{"formula": "TiPt4Al3", "sg": "P4/mmm", "xc": "BLYP", "density of states within about 0.2 eV of the Fermi level [states/eV per atom]": 0.477}